Relaxed structures from a DFT study of an O vacancy near the interface of Al2O3 on In-terminated InP(001)

They can include metastable forms and reference structures, such as a clean host or a free molecule. Learned potentials proposed many of the starting structures, and made any amorphous part.

A periodic cell (Al58H2In56O97P48, charge +2), relaxed in r2SCAN:
261
Lattice="11.8136 0 0 0 11.8136 0 0.3338 0.4991 31.6408" pbc="T T T"
In 0.505 0.133 0.103
In 6.389 5.752 0.095
In 11.504 6.342 0.145
In 2.734 3.367 0.241
O 7.88 10.905 0.167
In 9.014 3.092 0.307
In 6.029 0.055 0.493
In 8.92 9.264 0.93
In 2.917 9.09 1.033
P 4.492 4.758 1.593
P 10.331 4.709 1.737
P 1.544 1.74 1.817
P 7.394 1.788 1.754
P 7.319 7.517 1.788
P 1.339 7.41 1.857
P 10.645 10.805 1.875
P 4.526 10.639 2.073
In 8.962 0.317 3.232
In 11.836 3.21 3.216
In 5.886 3.293 3.188
In 3.046 6.088 3.25
In 8.848 6.12 3.283
In 0.044 9.123 3.325
In 2.959 0.353 3.404
In 5.972 9 3.397
P 1.553 4.623 4.711
P 10.369 7.596 4.729
P 7.509 10.573 4.696
P 4.538 1.782 4.76
P 10.375 1.785 4.759
P 7.387 4.656 4.754
P 4.421 7.587 4.797
P 1.55 10.567 4.798
In 6.007 0.228 6.176
In 11.845 0.253 6.201
In 3.012 3.19 6.236
In 8.889 3.21 6.236
In 0.079 6.129 6.172
In 5.947 6.132 6.244
In 8.932 9.093 6.213
In 3.005 9.105 6.278
P 1.538 1.698 7.685
P 7.45 1.692 7.697
P 4.484 4.652 7.713
P 10.413 4.67 7.672
P 1.526 7.595 7.695
P 7.444 7.624 7.682
P 4.526 10.583 7.683
P 10.4 10.566 7.684
In 3.025 0.226 9.146
In 11.873 3.176 9.146
In 8.944 6.151 9.133
In 11.861 9.076 9.149
In 8.929 0.214 9.162
In 5.971 3.171 9.159
In 3.01 6.127 9.162
In 5.975 9.092 9.16
P 4.499 1.694 10.633
P 10.424 1.678 10.631
P 1.524 4.66 10.632
P 7.48 4.658 10.599
P 4.518 7.577 10.625
P 10.41 7.596 10.649
P 7.459 10.547 10.642
P 1.534 10.553 10.606
In 2.995 9.043 12.029
In 6.004 0.239 12.092
In 3.006 3.176 12.064
In 8.953 3.184 12.059
In 6.032 6.125 12.091
In 11.879 6.116 12.129
In 8.917 9.053 12.104
In 11.88 11.998 12.112
P 4.547 4.612 13.522
P 4.495 10.5 13.461
P 1.537 1.71 13.554
P 7.498 1.734 13.552
P 10.416 4.61 13.606
P 1.545 7.619 13.595
P 7.507 7.558 13.637
P 10.367 10.527 13.594
In 3.106 6.122 14.931
In 3.049 11.991 14.886
In 8.937 0.256 15.046
In 5.98 3.143 15.034
In 6.005 9.136 14.966
In 11.84 3.098 15.084
In 8.952 6.021 15.126
In 11.788 9.009 15.065
P 4.694 1.401 16.403
P 1.716 4.556 16.384
P 1.427 10.682 16.375
P 4.617 7.552 16.454
P 7.324 10.715 16.465
P 10.418 1.619 16.644
P 7.435 4.546 16.628
P 10.516 7.394 16.681
In 2.944 9.04 17.476
In 8.845 9.054 17.537
In 3.126 2.85 17.614
In 0.611 6.03 18.049
In 6.335 6.393 17.964
In 0.348 0.418 18.142
In 8.847 2.972 18.133
In 6.048 0.323 18.42
O 1.45 7.86 18.451
O 7.293 8.081 18.601
O 1.51 2.046 18.726
O 7.766 1.392 19.12
O 4.44 3.327 19.15
H 9.623 4.004 19.29
O 2.612 10.122 19.315
O 8.602 10.203 19.356
O 4.277 0.676 19.726
O 3.467 6.06 19.667
O 0.713 4.705 19.788
Al 1.261 8.982 19.779
O 5.578 10.236 19.773
Al 7.086 9.297 19.878
Al 4.618 4.827 19.996
O 6.137 5.774 20.004
O 11.322 9.208 20.04
O 11.566 11.696 20.087
Al 1.117 2.965 20.154
Al 10.031 10.72 20.291
Al 3.925 10.843 20.299
Al 4.344 2.224 20.703
Al 7.929 1.446 20.923
O 11.433 2.466 20.949
O 6.211 2.177 21.101
O 2.219 8.315 21.129
O 2.569 2.983 21.178
Al 3.151 6.851 21.154
O 9.538 0.544 21.276
Al 0.601 5.434 21.352
O 7.114 8.285 21.377
Al 6.217 6.72 21.537
O 11.74 6.989 21.546
O 4.75 4.032 21.596
Al 11.391 0.789 21.745
O 8.482 3.097 21.69
Al 10.887 8.575 21.657
O 9.487 9.809 21.731
O 3.158 10.654 21.988
Al 10.231 3.217 22.07
Al 6.649 3.697 22.119
O 2.227 5.616 22.113
O 7.286 11.958 22.08
O 4.573 6.947 22.181
O 4.204 1.197 22.312
O 10.963 4.802 22.287
O 1.216 0.923 22.544
Al 3.112 4.05 22.6
Al 2.139 9.28 22.642
Al 5.889 1.046 22.729
O 6.898 5.476 22.65
O 9.672 7.594 22.663
Al 8.295 8.702 22.728
O 0.323 9.272 22.72
Al 8.956 11.484 22.939
Al 10.793 6.381 23.014
Al 2.817 12.135 23.016
O 10.826 11.563 23.244
O 10.937 2.379 23.455
O 6.392 2.674 23.541
O 1.599 3.747 23.734
O 2.815 8.105 23.812
Al 0.979 2.072 23.944
O 4.189 4.734 23.926
O 8.418 10.055 23.927
Al 3.725 6.54 24.034
O 8.788 1.123 24.068
O 7.487 7.763 24.052
Al 11.788 10.374 24.061
Al 6.8 6.213 24.317
O 1.809 10.408 24.294
O 2.728 1.271 24.541
O 11.681 6.399 24.517
O 6.071 12.193 24.505
Al 7.264 1.673 24.657
Al 1.107 5.095 24.849
O 5.222 6.91 24.913
Al 10.199 1.661 25.057
Al 2.337 8.996 25.278
Al 8.084 8.989 25.335
O 11.981 1.492 25.415
Al 5.105 4.382 25.398
O 6.916 4.784 25.395
O 2.538 5.941 25.372
O 10.928 9.591 25.389
O 6.282 9.579 25.636
O 9.335 7.6 25.757
Al 11.261 7.773 25.846
O 9.992 3.376 26.027
Al 6 11.266 26.036
Al 3.621 1.367 26.072
O 7.574 2.283 26.184
O 4.62 2.876 26.16
Al 5.325 8.219 26.167
O 0.94 4.275 26.41
O 1.154 8.316 26.367
O 3.643 8.761 26.408
O 9.648 0.47 26.48
Al 8.291 3.822 26.535
O 4.487 11.791 26.729
O 8.538 9.759 26.914
Al 10.221 10.526 26.86
Al 0.686 1.009 26.991
O 4.501 5.257 26.951
Al 2.577 5.073 27.109
Al 11.324 3.618 27.233
O 11.008 6.538 27.169
O 12.024 11.195 27.201
O 2.327 1.44 27.311
Al 9.241 6.729 27.275
O 6.508 7.439 27.262
O 6.848 11.981 27.47
Al 8.301 1.209 27.559
O 8.494 5.207 27.608
Al 2.525 8.074 27.764
Al 4.74 3.614 27.933
O 11.452 2.017 28.024
O 1.868 6.407 28.068
O 8.338 2.89 28.339
O 2.999 3.787 28.332
Al 5.5 6.314 28.28
Al 7.626 8.956 28.308
O 10.771 9.469 28.388
Al 12.021 6.156 28.534
O 4.103 7.507 28.537
Al 5.315 12.12 28.575
O 4.811 2.04 28.652
O 6.043 4.623 28.724
O 8.796 7.577 28.703
O 6.009 9.659 28.662
Al 0.384 10.384 28.739
O 11.611 4.454 28.804
O 1.948 9.507 28.852
Al 2.994 1.896 28.956
O 9.104 0.556 29.121
Al 7.765 4.368 29.066
O 3.611 11.911 29.34
Al 10.682 1.243 29.447
Al 5.114 8.513 29.605
Al 9.996 8.477 29.687
O 11.448 7.166 29.779
O 8.481 9.685 29.757
O 11.763 11.709 29.885
O 6.074 7.064 29.961
Al 2.966 10.467 29.993
O 1.653 2.157 30.127
Al 8.017 11.323 30.063
O 6.384 12.053 30.068
Al 0.519 3.534 30.179
O 10.839 2.548 30.705
O 8.063 4.808 30.744
O 4.101 9.328 30.733
H 4.196 3.091 30.803
O 1.246 4.785 31.178
O 10.368 8.501 31.426
O 2.067 10.819 31.449

A periodic cell (Al58H2In56O97P48, charge +2), relaxed in r2SCAN:
261
Lattice="11.8136 0 0 0 11.8136 0 0.3338 0.4991 31.6408" pbc="T T T"
In 11.519 6.221 0.083
In 2.678 3.304 0.201
In 9.018 3.028 0.31
In 6.136 11.707 0.362
In 2.933 9.012 0.904
In 8.969 9.145 0.904
P 4.492 4.687 1.522
P 7.394 1.666 1.691
P 10.323 4.658 1.729
P 7.301 7.428 1.703
P 1.501 1.664 1.759
P 1.355 7.352 1.777
P 10.648 10.734 1.831
P 4.549 10.562 1.946
In 5.882 3.205 3.13
In 8.972 0.236 3.223
In 11.834 3.155 3.203
In 3.059 6.039 3.204
In 2.974 0.286 3.315
In 8.829 6.075 3.258
In 5.971 8.936 3.334
In 0.065 9.065 3.289
P 4.517 1.725 4.715
P 10.364 1.737 4.74
P 1.551 4.592 4.681
P 7.366 4.597 4.712
P 10.362 7.561 4.697
P 7.486 10.517 4.671
P 4.418 7.549 4.761
P 1.562 10.531 4.754
In 5.996 0.195 6.165
In 11.856 0.22 6.187
In 3.01 3.157 6.216
In 8.88 3.181 6.225
In 0.072 6.103 6.164
In 5.943 6.094 6.223
In 8.931 9.062 6.205
In 3.01 9.079 6.261
P 1.526 1.686 7.681
P 7.43 1.679 7.691
P 4.469 4.636 7.704
P 10.392 4.657 7.668
P 1.513 7.589 7.686
P 7.429 7.601 7.673
P 4.509 10.569 7.685
P 10.391 10.555 7.676
In 3.015 0.226 9.167
In 8.925 0.219 9.17
In 5.963 3.173 9.174
In 11.865 3.177 9.159
In 3.003 6.129 9.17
In 8.93 6.146 9.154
In 5.97 9.085 9.172
In 11.86 9.082 9.165
P 1.505 4.681 10.647
P 7.449 4.676 10.635
P 4.495 7.595 10.647
P 1.512 10.575 10.642
P 4.478 1.714 10.655
P 10.402 1.699 10.654
P 10.399 7.609 10.663
P 7.445 10.563 10.654
In 5.994 0.266 12.121
In 2.993 3.215 12.103
In 8.944 3.219 12.105
In 5.997 6.151 12.147
In 2.979 9.068 12.078
In 8.918 9.085 12.129
In 11.867 0.23 12.165
In 11.871 6.148 12.171
P 4.471 10.552 13.506
P 1.505 1.789 13.61
P 7.47 1.779 13.593
P 4.486 4.669 13.599
P 10.352 10.564 13.641
P 10.401 4.658 13.659
P 7.498 7.601 13.663
P 1.527 7.655 13.654
In 3.037 0.263 14.933
In 5.996 9.18 14.997
In 8.929 0.316 15.09
In 5.952 3.201 15.085
In 3.025 6.143 15.072
In 11.781 9.059 15.143
In 11.855 3.213 15.194
In 8.955 6.099 15.188
P 1.416 10.769 16.42
P 4.636 1.509 16.481
P 4.632 7.599 16.498
P 7.293 10.785 16.509
P 1.569 4.736 16.622
P 10.406 1.68 16.697
P 7.422 4.615 16.675
P 10.487 7.481 16.775
In 2.978 9.137 17.475
In 8.823 9.151 17.604
In 3.06 2.99 17.68
In 6.357 6.473 18.038
In 0.334 0.485 18.221
In 8.839 3.044 18.173
O 1.501 7.974 18.421
In 6.049 0.39 18.451
In 0.441 6.211 18.458
O 7.326 8.136 18.712
O 1.512 2.089 18.827
O 7.713 1.51 19.206
O 4.436 3.393 19.213
O 2.676 10.192 19.345
H 9.566 4.067 19.372
O 8.61 10.29 19.439
O 4.34 0.732 19.811
O 3.41 6.088 19.753
Al 1.316 9.05 19.777
O 5.616 10.27 19.871
O 0.668 4.699 19.973
Al 4.609 4.904 20.045
Al 7.125 9.348 19.991
O 11.42 9.406 20.027
O 6.118 5.862 20.096
O 11.487 11.872 20.168
Al 1.093 3.013 20.25
Al 3.975 10.887 20.344
Al 10.099 10.71 20.352
O 11.643 7.001 20.718
Al 4.322 2.304 20.75
Al 7.878 1.565 20.991
O 11.358 2.585 20.998
O 6.185 2.332 21.244
O 2.573 3.031 21.239
Al 3.071 6.869 21.234
O 2.23 8.374 21.158
O 9.473 0.588 21.406
Al 0.374 5.566 21.473
O 7.149 8.312 21.509
Al 10.955 8.411 21.542
Al 6.178 6.792 21.642
O 4.717 4.163 21.666
O 9.595 9.64 21.693
Al 11.303 0.925 21.83
O 8.439 3.205 21.819
O 3.164 10.706 22.022
Al 10.197 3.333 22.133
O 7.205 12.097 22.14
Al 6.606 3.849 22.24
O 2.054 5.719 22.211
O 4.516 6.989 22.261
O 4.175 1.289 22.367
O 1.171 0.954 22.543
O 10.815 4.956 22.539
Al 3.051 4.164 22.605
Al 8.479 8.671 22.738
O 0.319 9.155 22.704
Al 2.136 9.323 22.658
Al 5.846 1.201 22.806
O 6.891 5.622 22.811
O 9.843 7.482 22.754
Al 2.782 0.376 22.979
Al 8.832 11.692 22.995
O 10.933 2.307 23.394
O 10.713 11.582 23.418
O 6.276 2.859 23.729
O 1.601 3.752 23.761
Al 10.217 6.134 23.778
O 8.331 10.189 23.792
O 2.896 8.244 23.874
Al 0.994 2.075 23.967
O 4.133 4.822 23.958
Al 11.688 10.267 24.006
O 8.66 1.295 24.125
Al 3.834 6.678 24.127
O 7.758 7.851 24.247
O 1.704 10.468 24.264
O 2.686 1.261 24.542
O 11.806 6.468 24.525
O 6.017 0.518 24.557
Al 6.893 6.361 24.555
Al 1.217 5.148 24.823
Al 7.176 1.819 24.86
Al 10.229 1.552 24.984
O 5.291 7.119 25.022
Al 5.158 4.198 25.227
O 9.155 5.814 25.242
Al 7.787 9.335 25.186
Al 2.477 9.229 25.278
O 12 1.489 25.43
O 6.857 4.776 25.387
O 2.587 6.053 25.427
O 10.9 9.349 25.35
O 6.133 9.691 25.593
O 10.112 3.282 25.847
Al 11.688 7.781 25.787
Al 8.478 4.093 26.013
Al 5.861 11.353 26.007
Al 3.526 1.362 26.075
O 4.652 2.757 26.105
O 9.615 12.135 26.335
O 7.709 2.484 26.355
O 0.992 4.333 26.387
O 1.349 8.432 26.358
Al 5.329 8.344 26.528
O 3.684 9.065 26.491
O 8.608 9.444 26.732
O 4.391 11.809 26.767
O 4.604 5.139 26.854
Al 10.215 10.41 26.864
Al 0.634 0.939 27.013
O 11.044 6.691 27.021
Al 11.377 3.528 27.116
Al 2.675 5.117 27.095
Al 9.301 6.373 27.075
O 6.787 7.211 27.083
O 11.987 11.106 27.16
O 2.266 1.448 27.33
O 6.811 12.031 27.348
Al 8.367 1.116 27.516
O 8.758 4.81 27.615
Al 2.575 8.129 27.695
Al 4.819 3.545 27.826
O 11.374 1.965 27.979
Al 5.711 6.099 28.082
O 1.91 6.457 28.052
O 4.294 7.414 28.135
Al 7.701 8.582 28.115
O 6.017 9.301 28.219
O 3.081 3.791 28.278
Al 12.044 6.125 28.417
O 10.746 9.405 28.394
O 6.256 4.418 28.539
O 8.945 7.317 28.474
Al 5.279 12.151 28.53
O 4.838 2.036 28.665
O 11.62 4.425 28.678
O 8.702 2.411 28.833
O 1.911 9.497 28.823
Al 0.317 10.387 28.773
O 9.167 11.87 28.85
Al 2.997 1.938 28.953
Al 7.945 4.007 29.004
O 3.61 11.922 29.321
Al 10.381 1.312 29.362
Al 5.153 8.356 29.425
Al 10.005 8.274 29.594
O 8.328 9.319 29.629
O 11.445 7.047 29.707
O 6.072 6.892 29.794
O 11.662 11.773 29.823
Al 2.977 10.447 29.907
Al 8.02 11.009 29.884
O 6.377 11.749 29.921
O 1.644 2.179 30.083
Al 0.459 3.503 30.107
O 4.134 9.23 30.508
O 10.82 2.52 30.691
H 4.147 3.075 30.734
O 8.089 4.665 30.659
O 1.197 4.76 31.106
O 10.348 8.38 31.337
O 2.068 10.773 31.359
In 0.78 0.6 31.631
In 6.747 6.106 31.617
O 8.289 11.225 31.602

A periodic cell (Al58H2In56O97P48), relaxed in r2SCAN:
261
Lattice="11.8136 0 0 0 11.8136 0 0.3338 0.4991 31.6408" pbc="T T T"
In 0.53 0.131 0.071
In 8.983 3.051 0.113
O 7.921 10.858 0.104
In 2.772 3.317 0.222
In 11.511 6.285 0.154
In 6.081 0.03 0.42
In 8.937 9.226 0.906
In 2.953 9.064 0.984
P 4.529 4.769 1.536
P 7.417 1.782 1.684
P 10.283 4.64 1.679
P 7.313 7.489 1.749
P 1.557 1.719 1.816
P 1.359 7.402 1.835
P 10.659 10.779 1.853
P 4.556 10.63 2.023
In 5.901 3.283 3.128
In 8.972 0.31 3.187
In 11.821 3.199 3.174
In 3.068 6.072 3.214
In 8.848 6.093 3.235
In 0.057 9.108 3.308
In 2.984 0.327 3.378
In 5.982 8.988 3.362
P 4.548 1.784 4.732
P 10.37 1.777 4.74
P 1.546 4.62 4.68
P 7.384 4.645 4.73
P 10.363 7.581 4.703
P 7.508 10.575 4.673
P 4.424 7.585 4.779
P 1.558 10.561 4.788
In 6.006 0.231 6.165
In 11.845 0.253 6.188
In 3.008 3.188 6.211
In 8.885 3.208 6.222
In 0.075 6.126 6.16
In 5.948 6.128 6.226
In 8.931 9.09 6.193
In 3.009 9.101 6.272
P 1.528 1.709 7.678
P 7.439 1.703 7.697
P 4.471 4.66 7.701
P 10.397 4.678 7.67
P 1.513 7.605 7.691
P 7.433 7.631 7.673
P 4.516 10.595 7.683
P 10.39 10.573 7.676
In 8.925 6.161 9.146
In 3.01 0.239 9.158
In 8.922 0.228 9.167
In 5.958 3.188 9.166
In 11.861 3.188 9.153
In 2.999 6.139 9.166
In 5.965 9.101 9.168
In 11.853 9.094 9.159
P 4.474 1.723 10.642
P 10.402 1.704 10.645
P 1.504 4.686 10.637
P 7.446 4.685 10.623
P 4.494 7.6 10.637
P 1.509 10.582 10.629
P 7.444 10.568 10.646
P 10.395 7.615 10.653
In 5.985 0.266 12.104
In 2.983 3.212 12.094
In 8.934 3.218 12.092
In 5.987 6.147 12.14
In 2.966 9.061 12.063
In 8.909 9.081 12.123
In 11.858 0.226 12.157
In 11.859 6.141 12.158
P 4.463 10.545 13.471
P 1.495 1.784 13.593
P 7.46 1.771 13.568
P 10.396 4.646 13.639
P 4.477 4.659 13.583
P 1.514 7.642 13.629
P 7.493 7.587 13.645
P 10.348 10.554 13.623
In 3.028 0.248 14.906
In 5.988 9.175 14.966
In 8.913 0.301 15.071
In 5.936 3.179 15.073
In 2.993 6.117 15.055
In 11.761 9.029 15.132
In 11.835 3.193 15.189
In 8.955 6.084 15.179
P 4.601 7.593 16.437
P 1.405 10.748 16.373
P 4.626 1.473 16.452
P 7.279 10.768 16.47
P 7.426 4.573 16.636
P 1.557 4.702 16.608
P 10.395 1.648 16.673
P 10.494 7.446 16.755
In 2.962 9.124 17.452
In 8.819 9.12 17.549
In 3.023 2.923 17.665
In 6.316 6.436 17.945
In 0.314 0.422 18.201
In 8.825 2.988 18.183
O 1.474 7.959 18.358
In 6.024 0.346 18.458
In 0.495 6.154 18.508
O 7.285 8.11 18.601
O 1.478 2.031 18.799
O 7.739 1.412 19.16
O 4.408 3.308 19.164
H 9.579 4.067 19.304
O 2.643 10.157 19.307
O 8.594 10.247 19.364
O 3.297 5.974 19.676
Al 1.274 9.006 19.744
O 4.289 0.678 19.763
O 5.6 10.244 19.8
O 6.012 5.822 19.945
Al 7.111 9.3 19.916
O 0.659 4.594 19.957
Al 4.535 4.819 19.996
O 11.38 9.328 19.995
O 11.506 11.78 20.124
Al 1.069 2.912 20.261
Al 10.071 10.644 20.338
Al 3.944 10.84 20.322
O 11.69 6.932 20.643
Al 4.33 2.226 20.753
Al 7.905 1.423 20.97
O 11.345 2.466 21.011
O 2.215 8.322 21.092
O 6.195 2.191 21.151
O 2.552 2.925 21.238
Al 3.017 6.795 21.154
O 9.469 0.446 21.343
O 7.107 8.238 21.381
Al 0.366 5.49 21.452
Al 6.131 6.731 21.493
Al 10.913 8.303 21.524
O 4.695 4.03 21.595
O 9.528 9.52 21.606
O 8.466 3.066 21.72
Al 11.318 0.806 21.816
O 3.147 10.631 21.984
Al 6.64 3.697 22.142
O 4.48 6.903 22.13
Al 10.199 3.262 22.16
O 2.057 5.645 22.173
O 7.238 11.966 22.156
O 4.215 1.166 22.351
O 10.846 4.88 22.438
O 1.199 0.894 22.548
Al 3.018 4.067 22.599
O 6.833 5.485 22.566
Al 2.108 9.247 22.615
O 9.803 7.354 22.675
Al 8.437 8.559 22.68
O 0.291 9.054 22.68
Al 5.888 1.084 22.827
Al 8.888 11.533 23.02
Al 2.803 12.103 23.003
O 10.784 11.467 23.22
O 10.933 2.27 23.443
O 6.395 2.712 23.605
O 1.571 3.706 23.774
Al 10.027 5.939 23.767
O 2.824 8.105 23.787
O 4.119 4.733 23.901
O 8.5 9.993 23.857
Al 0.991 2.022 23.957
Al 3.719 6.546 24.008
O 7.556 7.744 24.032
Al 11.715 10.223 23.974
O 8.751 1.133 24.159
Al 6.859 6.191 24.241
O 1.737 10.35 24.22
O 6.085 0.462 24.599
O 2.75 1.194 24.553
O 11.63 6.345 24.589
Al 7.261 1.774 24.816
O 5.245 6.949 24.82
Al 1.091 5.099 24.859
Al 10.241 1.626 25.093
Al 2.344 8.996 25.241
Al 5.052 4.369 25.343
O 6.779 4.811 25.321
Al 8.141 8.978 25.293
O 12.029 1.398 25.411
O 2.534 5.96 25.368
O 10.951 9.563 25.412
O 6.335 9.597 25.585
O 9.399 7.589 25.736
Al 8.538 4.187 25.802
Al 11.323 7.748 25.841
O 10.192 3.298 25.978
Al 3.657 1.321 26.066
O 4.637 2.847 26.132
Al 5.356 8.231 26.079
Al 6.063 11.264 26.059
O 7.784 2.563 26.242
O 1.012 4.265 26.445
O 1.2 8.313 26.369
O 3.676 8.789 26.355
O 9.693 0.467 26.482
O 4.539 11.762 26.767
O 4.5 5.251 26.915
O 8.561 9.73 26.9
Al 10.24 10.52 26.888
Al 0.729 0.958 26.995
Al 2.601 5.07 27.106
Al 11.394 3.576 27.246
O 11.065 6.541 27.192
Al 9.3 6.641 27.216
O 6.544 7.443 27.194
O 12.039 11.159 27.241
O 2.371 1.41 27.314
O 8.623 5.044 27.403
O 6.913 12.117 27.399
Al 8.406 1.313 27.581
Al 2.556 8.073 27.722
Al 4.802 3.605 27.882
O 11.531 1.982 28.05
O 1.911 6.405 28.085
Al 5.548 6.295 28.199
Al 7.642 8.857 28.248
O 3.065 3.778 28.337
O 10.783 9.427 28.427
Al 12.068 6.128 28.542
O 4.146 7.508 28.463
Al 5.368 12.138 28.539
O 4.872 2.049 28.644
O 6.146 4.605 28.601
O 8.82 7.47 28.645
O 6.052 9.661 28.58
O 8.575 2.678 28.77
O 11.658 4.425 28.819
O 1.98 9.501 28.845
Al 0.391 10.352 28.776
Al 3.054 1.901 28.943
Al 7.881 4.254 28.871
O 9.213 12.121 29.024
O 3.671 11.924 29.346
Al 10.659 1.216 29.421
Al 5.145 8.52 29.526
Al 9.995 8.387 29.671
O 11.469 7.11 29.796
O 8.446 9.535 29.762
O 6.102 7.066 29.879
O 11.794 11.703 29.901
Al 3.006 10.476 29.962
Al 8.056 11.211 29.993
O 6.441 11.992 30.012
O 1.74 2.155 30.146
Al 0.565 3.494 30.176
O 8.118 4.843 30.58
O 10.914 2.479 30.726
O 4.149 9.324 30.684
H 4.291 3.019 30.857
O 1.283 4.745 31.191
O 10.359 8.428 31.424
O 2.109 10.813 31.428
In 6.795 6.218 31.611
